compound, symmetry, case, theory, remark, ¹⁴N principal hyperfine coupling constant (smallest in magnitude) [MHz], principal component of A(¹⁴N) with the second-largest magnitude [MHz], A(¹⁴N) principal value (largest in magnitude) [MHz], core polarisation term of the ¹⁴N isotropic HFCC [MHz]
hexagonal gallium mononitride, -, "As-for-N substitution adjacent to a Be-for-Ga substitution (As_N–Be_Ga), charge 0, spin 1/2, about Cs symmetry, nucleus: N with 1 Be at 1.73 Å and 3 Ga at 1.94 to 1.98 Å, 3.02 Å from the atom with the most spin", DFT-HSE06, -, 7.01, 7.18, 18.2, -3.57
wurtzite aluminium nitride, P63mc, "Ga-for-Al substitution adjacent to a N self-interstitial (Ga_Al–N_i), charge +1, spin 1, about Cs symmetry, nucleus: N with 1 N at 1.27 Å, 1 Al at 1.90 Å and 1 Ga at 1.96 Å, part of the defect and with the most spin", DFT-HSE06, -, 8.86, -13.0, 37.4, -23.2
disilicon dinitride oxide (Si2N2O), Cmc21, "N-on-O antisite adjacent to an O-on-N antisite (N_O–O_N), charge -1, spin 1/2, about C1 symmetry, nucleus: N with 3 Si at 1.73 to 1.74 Å, 2.69 Å from the atom with the most spin", DFT-HSE06, this charge is never the stable one, 6.11, 6.13, 13.7, -2.22